## CdP2 (Pna21), at 1 GPa
HSE results
conduction-band effective mass: 0.48 m₀

## Ca₄Au₂O (calcium gold oxide) (P2₁/m)
HSE results
electronic density of states near the Fermi level (within about 0.4 eV): 0.349 states/eV per atom